Simulation summary

According to transition-state theory on rev-vdW-DF2//r2SCAN+rVV10, the reaction MeOH → OMe* + H* (dissociative adsorption) on W(110) with a 0.5 ML p(2×1) O overlayer in threefold hollow sites (1.13 nm² cell) (remark: r2SCAN+rVV10 missed its lab check on barriers) has a log10(k/s⁻¹) from the adsorbed state at 100 °C of 10.1, a log10(k/s⁻¹) from the adsorbed state at 200 °C of 10.7, a log10(k/s⁻¹) from the adsorbed state at 300 °C of 11.1 and a log10(k/s⁻¹) from the adsorbed state at 400 °C of 11.4. At the HSE06 level, gadolinium on the lead site in Pb2ZrTiO6 (R3m) (on the 3a site with 9 O neighbours at a mean 2.77 Å, with the pure elements as reservoirs) (remark: the guest's 4f shell is frozen; not checked against measurements) shows an E_form (EF at midgap) of -5.63 eV, a ground-state defect charge for EF − EV = Eg/2 of 1 e and a formation energy in the +1 charge state with the Fermi level at the valence band maximum of -7.59 eV. According to harmonic transition-state theory on RPBE//rev-vdW-DF2, Cl stripping from SiCl3OC(CH3)(CHC(CH3)(O))* to SiCl2OC(CH3)(CHC(CH3)(O))* + Cl* on NiSi(010) with Ni/Si termination (axes b < a < c) (remark: may include a sideways shift of the top layer, which this method favours) has a log10 of the backward rate constant in site⁻¹ s⁻¹ at 300 °C and unit coverages of -5.0 and a log10 of the reactive sticking coefficient at 300 °C of -10.1. According to r2SCAN molecular dynamics, one impact of a neutral 50 eV Ar atom on β-Si3N4(0001) with 6.0 NH2 and 6.0 NH per nm², after 4.0 exchanges per nm² of NH2 for F (incident along the normal, on a line that passes 1.43 Å from F 0.2 Å below the top and 1.64 Å from H 0.8 Å below the top, slab at 0 K, depths below the host's highest atom, negative above it) (remark: one trajectory, not a mean) has a ΔPE at 33.7 fs of 17.19 eV, a ΔPE at 74.9 fs of 35.98 eV, a ΔPE at 164.5 fs of 27.20 eV, a ΔPE at 238.1 fs of 23.18 eV and a ΔPE at 312.4 fs of 19.69 eV.